[PBEsol] AlInGa2Sb2As2 in Pm: ΔE_mix vs. Pm AlInGa2Sb4 and Pm AlInGa2As4 = 23.06 meV atom⁻¹